DFT results

| crystal | symmetry | method | remark | energy of formation [eV/atom] |
|---|---|---|---|---|
| Sn₃Se₂Te | No. 11 | GGA-PBEsol | - | -0.39 |
| CrAl | Cmcm | HSE | doubtful: it relaxed to a cell whose proportions differ from the given one's by over 8% | 0.05 |
| ScIn₂AlN₄ | No. 38 | PET-MAD-S 1.6 (machine-learned potential) | - | -0.86 |
| Zn2HfO4 | Imma | r²SCAN | - | -2.47 |